Calculated properties

When Pm2YSi2 (P4/mbm) (compare: mixture) is calculated with DFT (LDA) (remark: 4f moments left out), the largest magnetic moment on any atom from DFT-LDA is 0.00 μB.